[DFT-LDA] ThSiS (space group I4/mmm, No. 139) (remark: doubtful): density of states within about 0.4 eV of the Fermi level = 0.209 states/eV per atom
[PW91] HfTaNbC3 (space group P3m1, No. 156), Hf-site Lu (Lu_{Hf}), 1-in-4 replacement: density of states within about 0.4 eV of the Fermi level = 0.277 states/eV per atom
[DFT-LDA] Ge4Si3C3 (space group Cm), As substituting for Ge (site 3 of 4), 1 in 12: density of states within about 0.4 eV of the Fermi level = 0.210 states/eV per atom
[r2SCAN meta-GGA] lautite (CuAsS) (space group Pnma, No. 62): density of states within about 0.4 eV of the Fermi level = 0.069 states/eV per atom